First-principles data

1. ScInS3 (space group Cmc21): r2SCAN+rVV10 electrons' least distance to the next band, among the states near their edge 0.00 eV, electron mass in the lightest direction 0.67 mₑ, electron mass in the heaviest direction 5.55 mₑ, distance from the electrons' edge to the other spin's 0.00 eV, electrons' distance to the next band at their edge 0.25 eV, holes' least distance to the next band, among the states near their edge 0.25 eV
2. Pt3Ge4 (space group R-3m): r2SCAN meta-GGA magnetic moment 0.00 μB per atom
3. TiMoAl6 (space group P4/mmm, No. 123): GGA-PBEsol volume 15.1 Å³ per atom
4. dolomite-type MgSn(BO3)2: r2SCAN meta-GGA binding energy of a hydrogen-like donor 228.3 meV, orbital radius of a hydrogen-like donor 4.1 Å, static permittivity that screens a point charge 8.0
5. KV3O7 (space group C2/m, No. 12): HSE06 hybrid DFT theoretical least direct gap 1.91 eV
6. Ag2CdSiTe3Se (space group P1, No. 1): r2SCAN meta-GGA volume 30.1 Å³ per atom
7. Mg4Al (space group Immm, No. 71): r2SCAN+rVV10 bulk modulus 46 GPa
8. PrMg2Ni9 (space group R-3m, No. 166): r2SCAN meta-GGA formation energy -0.19 eV per atom
9. brannerite-type ZnV2O6: r2SCAN meta-GGA density 4.36 g/cm³, energy above competing phases 5 meV/atom, cohesive energy 5.43 eV/atom; vs lab value: ZnV2O6 (C2): density 4.38 g/cm³ (single crystal, X-ray density)
10. AcIr2Al2 (space group P4/nmm, No. 129): r2SCAN meta-GGA elongation of the equilibrium shape 1, flatness of the equilibrium shape 1.07, share of the equilibrium shape on its main form of face 35 %, mean surface energy of the equilibrium shape 1.47 J/m², formation energy of a 5 nm particle -0.696 eV per atom, sphericity of the equilibrium shape 0.96
11. Sc3AlC4 (space group Immm): GGA-PBEsol density 3.85 g/cm³, energy above competing phases -42 meV/atom, states at Fermi level 0.23 per eV per atom
12. Fe2Pt5 (space group C2/c, No. 15): r2SCAN meta-GGA density 17.59 g/cm³, energy above competing phases 66 meV/atom, cohesive energy 5.63 eV/atom, states at Fermi level 0.68 per eV per atom
13. Mg2TeS (space group I-42d, No. 122): r2SCAN+rVV10 magnetic moment 0.00 μB per atom
14. Ga2BiSe (space group I41/amd, No. 141): r2SCAN+rVV10 density 7.67 g/cm³, energy above competing phases 198 meV/atom, cohesive energy 2.97 eV/atom, states at Fermi level 0.30 per eV per atom
15. h-BN (space group P63/mmc, No. 194), Cd dopant on a B site: r2SCAN+rVV10, against HSE06's band edges defect's acceptor level, above the valence-band top 3.03 eV, defect's deepest level, from the nearer band edge 2.49 eV, peak of the defect's emission 2.07 eV, defect's classical barrier to capture 2.53 eV
16. alpha-BiTaO4, (111)-oriented surface: r2SCAN meta-GGA surface energy 0.93 J/m²
17. Ni3RhSi2 (space group Pmc21, No. 26): r2SCAN meta-GGA elongation of the equilibrium shape 1, flatness of the equilibrium shape 1.05, share of the equilibrium shape on its main form of face 30 %, mean surface energy of the equilibrium shape 2.13 J/m², formation energy of a 5 nm particle -0.437 eV per atom, sphericity of the equilibrium shape 0.96
18. ZrMoN2 (space group P63/mmc, No. 194), neutral N vacancy, N-rich conditions: r2SCAN meta-GGA formation energy 3.15 eV
19. Cd2Si2SbAs3 (space group C2, No. 5): r2SCAN+rVV10 magnetic moment 0.00 μB per atom
20. Ca23Zr4VO32 (space group Cmmm, No. 65): r2SCAN0 density 3.61 g/cm³, energy above competing phases 21 meV/atom
21. KMgAsO4 (space group Pc, No. 7): HSE06 hybrid DFT theoretical band gap 5.66 eV
22. FeZr11Sn4O32 (space group P1, No. 1): HSE06 hybrid DFT theoretical band gap 2.23 eV
23. TcFe8 (space group Fmmm, No. 69), (001)-oriented surface: RPBE adsorption energy of O by RPBE -0.78 eV, adsorption energy of C by RPBE 1.08 eV, adsorption energy of C less that of O by RPBE 1.862 eV
24. Y3InO6 (space group Ia-3, No. 206), ion: H, by: interstitial, directions: 3: r2SCAN (on a learned potential's structures, which DFT didn't relax again where its forces were small, with any size correction from that potential's own relaxations) migration barrier for interstitial H in all three directions 1.04 eV
25. β-AgVO3 (space group Cm, No. 8): HSE06 hybrid DFT theoretical band gap 2.73 eV
26. Ba3Au3Zn2 (space group Cmcm, No. 63), neutral Zn vacancy: r2SCAN meta-GGA change of the net moment by a vacancy 0.00 μB
27. ScGa3S6 (space group R-3, No. 148): r2SCAN meta-GGA theoretical least direct gap 1.93 eV
28. Ti3W13 (space group Pm-3m, No. 221): r2SCAN meta-GGA formation energy -0.06 eV per atom
29. In2Ge2O7 (space group Fd-3m, No. 227), (211)-oriented surface, atoms: as cut: r2SCAN+rVV10 semilocal ionisation energy 6.90 eV, semilocal electron affinity 4.82 eV
30. ZnBe2Se3 (space group Cc), (010) surface: r2SCAN meta-GGA surface energy 0.49 J/m²
31. AgZnGaS3 (space group Cm, No. 8): HSE06 hybrid DFT theoretical least direct gap 1.98 eV
32. Hf2ZrIrN (space group Cmcm, No. 63): r2SCAN+rVV10 formation energy -1.32 eV per atom